amorphous Si2N2O with 1.7 NH2, 3.4 OH and 3.4 NH per nm², surface N atom (bonded to 3 Si; 2.8 Å below the surface's top heavy atom; one of 6 alike)
functional: r2SCAN ΔSCF on r2SCAN+rVV10 geometries
remark: its lab check passed, but had no case like this; one small patch, and a learned potential made the glass; the surface is metastable, as it has a lower form
N 1s core-electron binding energy (CEBE) relative to vacuum after calibration to a single measured line: 402.23 eV
nitrogen 1s core-electron binding energy shift (ΔCEBE) from the same level in the substrate: 0.03 eV
initial-state term of ΔE_B(N 1s) relative to the substrate line: 0.02 eV
relaxation contribution to the N 1s chemical shift with respect to the substrate peak: 0.01 eV

p(2×2)-O/Ir(111) (0.25 ML, fcc hollow), N atom (in C10H28N5Ta; bonded to 2 C and Ta; N-C 1.45 to 1.46 Å, N-Ta 2.01 Å; one of 3 alike) of reacted Ta(NMe2)5 (split into C10H28N5Ta (on Ir and O) and 2 × H (on Ir)), coverage 0.98 per nm²
functional: PBEsol ΔSCF on r2SCAN+rVV10 geometries
remark: its lab check passed, but had no case like this; other products may be lower
Fermi-referenced N 1s XPS binding energy calibrated to a single measured peak: 397.94 eV